First-principles data

formula & symmetry & case & theory & remark & result \\
\hline
V2N & P-31m & interstitial C, most stable site, C taken from CH4 with release of H2 & r2SCAN+rVV10 on rescaled r2SCAN geometries & not checked against measurements; the lowest interstitial has a host atom off its site, which may take a high barrier to reach; in the undisturbed crystal it would dissolve less, bind to vacancies more strongly and perhaps move faster & heat of solution without zero-point correction 1.10 eV; zero-point-corrected dissolution energy (zero-point term from r²SCAN) 0.56 eV \\
Ta₄N₅ & I4/m, no. 87 & Irᵢ defect & PBEsol on r2SCAN geometries & not checked against measurements & dissolution energy of Ir, referenced to bulk Ir 4.33 eV \\
an extra Ru atom in amorphous La2Hf2O7 & - & charge +1, Fermi level at mid-gap, mean over cells' lowest sites & HSE06 on r2SCAN geometries & not checked against measurements; a learned potential made the glass; the glass settled further in some cells & solution energy with a gas-phase Ru atom as reference -3.16 eV \\
amorphous GeO2 & - & one Ar atom, at one cell's lowest site, centred 3.38 Å from the nearest atom of the undisturbed glass, closest contact Ar to O 3.39 Å & r2SCAN+rVV10 & not checked against measurements; a learned potential made the glass & energy of solution from the gas phase (negative if energetically favourable) -0.26 eV; ZPE correction to the solution energy 0.01 eV \\
iridium dioxide & P4₂/mnm, no. 136 & Ptᵢ defect & PBEsol on r2SCAN geometries & not checked against measurements & dissolution energy of Pt, referenced to bulk Pt 6.35 eV \\
tantalum disilicide & P6₂22, no. 180 & interstitial vanadium atom & RPBE on r2SCAN geometries & not checked against measurements & dissolution energy of V, referenced to bulk V 3.47 eV \\
copper dialuminide & I4/mcm, no. 140 & Nb_Al defect & optB86b-vdW on r2SCAN geometries & not checked against measurements & solution energy of Nb relative to bulk Nb and bulk Al 0.30 eV \\
tantalum heminitride & P3̄1m, no. 162 & In_Ta defect, rich limits set by the pure elements or spontaneous vacancies, ignoring other compounds & optB86b-vdW on r2SCAN geometries & not checked against measurements & heat of solution of bulk indium at the Ta-rich limit 3.31 eV; heat of solution of bulk indium at the N-rich limit 1.77 eV \\
nickel monoaluminide & Pm3̄m, no. 221 & Cr_Ni defect & optB86b-vdW on r2SCAN geometries & not checked against measurements & solution energy of Cr relative to bulk Cr and bulk Ni 1.83 eV \\
rhodium aluminide & Pm3̄m, no. 221 & Sb_Rh defect & PBEsol on r2SCAN geometries & not checked against measurements; may not be converged with the cell's size & solution energy of Sb relative to bulk Sb and bulk Rh 5.19 eV \\
tantalum diboride & P6/mmm, no. 191 & Ca_Ta defect & RPBE on r2SCAN geometries & not checked against measurements & solution energy of Ca relative to bulk Ca and bulk Ta 0.49 eV \\
Mg_i in a-C:H with 36 at.% H & - & charge 0, mean over cells' lowest sites & r2SCAN+rVV10 on r2SCAN geometries & not checked against measurements; the glass is a bond-switching model; the glass settled further in some cells & dissolution energy relative to bulk Mg 0.98 eV; solution energy with a gas-phase Mg atom as reference -0.84 eV \\
tantalum metal & P4₂/mnm, no. 136 & Mnᵢ defect & PBEsol on r2SCAN geometries & not checked against measurements & dissolution energy of Mn, referenced to bulk Mn 1.58 eV \\
cobalt disilicide & Fm3̄m, no. 225 & Bi_Co defect, rich limits set by the pure elements or spontaneous vacancies, ignoring other compounds & DFT (r2SCAN) & not checked against measurements & heat of solution of bulk bismuth at the Co-rich limit 5.23 eV; heat of solution of bulk bismuth at the Si-rich limit 4.00 eV \\
VN & P-6m2 & Os on N's site, rich limits set by the pure elements or spontaneous vacancies, ignoring other compounds & DFT (r2SCAN) & not checked against measurements & heat of solution of bulk osmium at the V-rich limit 8.44 eV; heat of solution of bulk osmium at the N-rich limit 11.15 eV \\
trinickel silicide & Pm3̄m, no. 221 & Sn_Si defect & optB86b-vdW on r2SCAN geometries & not checked against measurements & solution energy of Sn relative to bulk Sn and bulk Si 1.48 eV \\